{"compound": "amorphous gallium-zinc oxide (5:1 Ga:Zn)", "system": "Ga atom (bonded to 4 O; 3.29 Å from the defect) at an O vacancy holding one H (charge +1; as H on metal; the missing O was bonded to 2 Ga and 1 Zn; nearest metals Ga at 2.0 Å, Ga at 2.0 Å, Zn at 2.6 Å, Ga at 3.1 Å and Ga at 3.3 Å)", "method": "r²SCAN", "remark": "not checked against measurements; a learned potential made the glass; without the cell's charged background, about 0.2 eV higher per unit of positive charge; with the core hole its sign may differ", "initial-state Ga 1s binding-energy shift (relative to its element's mean in the defect-free film) [eV]": 0.43, "initial-state Ga 1s binding-energy shift (relative to the same atom without the defect) [eV]": 0.19}
{"compound": "amorphous In-Ga-Zn oxide (In:Ga:Zn = 1:4:1)", "system": "Ga atom (with a share of the trapped electrons; neighbours O at 1.93, 1.97, 2.05 and 2.09 Å; nearest metal Ga at 2.54 Å; 1.73 Å from the defect) at an O vacancy (charge 0; the missing O was bonded to 2 Ga; nearest metals Ga at 1.7 Å, Ga at 1.7 Å, Zn at 2.7 Å, Ga at 2.9 Å and Zn at 3.1 Å)", "method": "r²SCAN", "remark": "not checked against measurements; a learned potential made the glass; with the core hole its sign may differ", "initial-state Ga 1s binding-energy shift (relative to its element's mean in the defect-free film) [eV]": 0.09, "initial-state Ga 1s binding-energy shift (relative to the same atom without the defect) [eV]": 0.22}
{"compound": "amorphous In-Ga-Zn-O (In:Ga:Zn = 1:3:2)", "system": "Ga atom (bonded to 4 O; 2.53 Å from the defect) at interstitial H (charge +1; as a hydroxyl; nearest metals Ga at 2.4 Å, Ga at 2.5 Å, Ga at 2.5 Å, Zn at 2.6 Å and In at 3.1 Å)", "method": "r²SCAN", "remark": "not checked against measurements; a learned potential made the glass; without the cell's charged background, about 0.2 eV higher per unit of positive charge; with the core hole its sign may differ", "initial-state Ga 1s binding-energy shift (relative to its element's mean in the defect-free film) [eV]": 0.18, "initial-state Ga 1s binding-energy shift (relative to the same atom without the defect) [eV]": 0.35}
{"compound": "amorphous In-Ga oxide (In:Ga = 1:5)", "system": "Ga atom (bonded to 5 O; 2.58 Å from the defect) at interstitial H (charge +1; as a hydroxyl; nearest metals Ga at 2.4 Å, Ga at 2.6 Å, Ga at 2.9 Å, Ga at 2.9 Å and In at 3.1 Å)", "method": "r²SCAN", "remark": "not checked against measurements; a learned potential made the glass; includes a lasting rearrangement of the glass; without the cell's charged background, about 0.2 eV higher per unit of positive charge; with the core hole its sign may differ", "initial-state Ga 1s binding-energy shift (relative to its element's mean in the defect-free film) [eV]": -0.30, "initial-state Ga 1s binding-energy shift (relative to the same atom without the defect) [eV]": 0.12}
{"compound": "amorphous indium-gallium oxide (1:2 In:Ga)", "system": "Ga atom (bonded to 4 O; 1.91 Å from the defect) at an O vacancy (charge +2; the missing O was bonded to 2 Ga; nearest metals Ga at 1.9 Å, Ga at 2.7 Å, Ga at 2.8 Å, In at 2.8 Å and Ga at 3.1 Å)", "method": "r²SCAN", "remark": "not checked against measurements; a learned potential made the glass; without the cell's charged background, about 0.2 eV higher per unit of positive charge; with the core hole its sign may differ", "initial-state Ga 1s binding-energy shift (relative to its element's mean in the defect-free film) [eV]": -0.34, "initial-state Ga 1s binding-energy shift (relative to the same atom without the defect) [eV]": 0.10}
{"compound": "amorphous Ga-Zn oxide (Ga:Zn = 2:1)", "system": "Ga atom (bonded to 4 O and 1 H; to 4 O without the defect; 2.17 Å from the defect) at an O vacancy with one H 3.4 Å away (charge +1; as H on metal; the missing O was bonded to 2 Ga and 1 Zn; the metals nearest to the vacant site are Ga at 1.7 Å, Ga at 2.0 Å, Zn at 2.1 Å, Ga at 3.3 Å and Zn at 3.4 Å)", "method": "r²SCAN", "remark": "not checked against measurements; a learned potential made the glass; without the cell's charged background, about 0.2 eV higher per unit of positive charge; with the core hole its sign may differ", "initial-state Ga 1s binding-energy shift (relative to its element's mean in the defect-free film) [eV]": 0.31, "initial-state Ga 1s binding-energy shift (relative to the same atom without the defect) [eV]": 0.04}
{"compound": "amorphous Ga2O3", "system": "Ga atom (bonded to 5 O; 3.10 Å from the defect) at interstitial H (charge -1; as a hydroxyl; nearest metals Ga at 2.3 Å, Ga at 2.5 Å, Ga at 2.7 Å, Ga at 2.8 Å and Ga at 3.0 Å)", "method": "r²SCAN", "remark": "not checked against measurements; a learned potential made the glass; metals trap two of the electrons; includes a lasting rearrangement of the glass; without the cell's charged background, about 0.2 eV higher per unit of positive charge; with the core hole its sign may differ", "initial-state Ga 1s binding-energy shift (relative to its element's mean in the defect-free film) [eV]": 0.11, "initial-state Ga 1s binding-energy shift (relative to the same atom without the defect) [eV]": 0.28}
{"compound": "amorphous In-Ga-Zn oxide (In:Ga:Zn = 3:2:1)", "system": "Ga atom (with a share of the trapped electrons; neighbours O at 1.87, 1.90 and 2.02 Å; nearest metal Zn at 2.52 Å; 3.63 Å from the defect) at interstitial H (charge -1; as a hydroxyl; nearest metals Ga at 2.4 Å, In at 2.8 Å, Zn at 2.9 Å, Zn at 3.0 Å and Ga at 3.6 Å)", "method": "r²SCAN", "remark": "not checked against measurements; a learned potential made the glass; it may ionize in a larger cell; metals trap two of the electrons, and in HSE06 such forms are almost never as stable as charge +1; includes a lasting rearrangement of the glass; without the cell's charged background, about 0.2 eV higher per unit of positive charge; with the core hole its sign may differ", "initial-state Ga 1s binding-energy shift (relative to its element's mean in the defect-free film) [eV]": -0.08, "initial-state Ga 1s binding-energy shift (relative to the same atom without the defect) [eV]": -0.11}